Computed values

formula & symmetry & case & theory & remark & result \\
\hline
Ba₂SrSn₂Sb₄ & C2/m, no. 12 & (010)-oriented surface, 8.0 Å thick & LDA & doubtful: it includes the strain energy of another functional's geometry & surface energy σ 0.57 J m-2 \\
Ta2MoCo9 & P-3m1 & - & PBEsol & - & electronic DOS in a window of about ±0.4 eV centered on the Fermi energy 0.956 states/eV per atom \\
Ba3SrAs & R-3m & La substituting for Ba, 1 in 21 & r2SCAN & - & lattice constant a 9.208 Å; lattice parameter c 11.25 Å; average bond length at the dopant site (2 nearest neighbors) 2.949 Å; per-atom volume change ΔV/V_0 -1.305 % \\
Pd2Au5AgHg & Cm & - & PET-OMAD-S (machine-learned potential) & - & ΔH_f -0.08 eV per atom \\